DFT results

With rev-vdW-DF2, we obtain for NiCl2* on NiSi2(111) (Si-terminated) with 6.1 I per nm² pre-adsorbed (surface cell area 1.15 nm²) (remark: a bond is so stretched that an adsorbate may be little more than its pieces) a d_min(Ni–Si), adsorbate Ni to surface Si of 2.25 Å, a shortest bond between an Ni atom of the adsorbate and an Ni atom of the surface of 2.36 Å, a d_min(Cl–Si), adsorbate Cl to surface Si of 2.11 Å and a length of the Ni–Cl bond in the adsorbed state of 2.32 Å.
With rev-vdW-DF2, we obtain for NiCl2 adsorbed on Ni/Si-terminated NiSi(111) precovered with 2.6 Si per nm² (1.16 nm² cell) (remark: it may split as it lands) a d_min(Ni–Si), adsorbate Ni to surface Si of 2.24 Å, a d_min(Cl–Si), adsorbate Cl to surface Si of 2.19 Å and a longest nickel-chlorine bond length in the adsorbate of 2.47 Å.